DFT results

compound & space group & system & theory & density of states within about 0.4 eV of the Fermi level [states/eV per atom] \\
\hline
Si₃CSn₂ & P3m1 & indium dopant on a silicon site (InSi) (next to 1 Si and 3 Sn), 1 in 12 & r²SCAN & 0.189 \\